Computed values

RuPt [P-6m2], (11-20) surface, 5.5 Å film by DFT (r2SCAN) => surface energy per unit area 2.48 J/m²
Sr2NiGe2 [C2/m], (010) surface, 6.4 Å film by DFT-PBEsol => surface energy per unit area 0.97 J/m²
Sr<sub>2</sub>Ag<sub>2</sub>Ge(100) surface [C2/c, No. 15], d<sub>slab</sub> = 9.8 Å by DFT (r2SCAN) => surface energy per unit area 0.71 J/m²
MgNi<sub>5</sub>P<sub>2</sub>(010) surface [Immm, No. 71], d<sub>slab</sub> = 12.7 Å by DFT (r2SCAN) => surface energy per unit area 1.81 J/m²
Mg<sub>2</sub>Zn<sub>3</sub>Ga<sub>4</sub>(110) surface [Fmmm, No. 69], d<sub>slab</sub> = 4.4 Å by DFT (r2SCAN) (remark: doubtful: the cells may differ in a second way, such as a distortion that only some of them made, so their differences needn't come from the stated change) => surface energy per unit area 0.71 J/m²
Ba<sub>2</sub>TaN<sub>3</sub>(001) surface [C2/c, No. 15], d<sub>slab</sub> = 19.7 Å by DFT-PBEsol => surface energy per unit area 0.71 J/m²
Mg<sub>5</sub>IrPd<sub>4</sub>(110) surface [P4/mmm, No. 123], d<sub>slab</sub> = 9.0 Å by DFT-PBEsol => surface energy per unit area 1.43 J/m²
SrAu<sub>2</sub>Zn<sub>2</sub>(100) surface [P4/nmm, No. 129], d<sub>slab</sub> = 6.8 Å by DFT (LDA) (remark: doubtful: it includes the strain energy of another functional's geometry) => surface energy per unit area 1.19 J/m²